First-principles data

* Ru4Rh [P-3m1, No. 164]: HISS theoretical E_gap 0.00 eV
* (100) ordered Sn0.5Ge3.5C surface [I-4m2, No. 119], slab thickness = 5.6 Å: DFT-LDA theoretical E_gap 0.00 eV
* (110) Fr2RbLuF6 surface [Fm-3m, No. 225], slab thickness = 6.8 Å: HSE06 hybrid DFT theoretical E_gap 6.76 eV
* Zr4Pt4SnGeSi2 [Pm]: rev-vdW-DF2 theoretical E_gap 1.16 eV
* CaGe2As2 [R-3m, No. 166]: HSEsol theoretical E_gap 0.00 eV
* scandium(III) selenide [R-3c, No. 167]: HSE06 hybrid DFT theoretical E_gap 2.04 eV [experiment: Sc2Se3 (Fddd): band gap = 2.13 eV]
* Ni3Sn4 [P-1, No. 2]: HSE06 hybrid DFT theoretical E_gap 0.00 eV [experiment: Ni3Sn4 (C2/m): band gap = 0 eV (metallic, no gap)]
* Cr2Te2BrI [Pmm2]: DFT-LDA theoretical E_gap 0.00 eV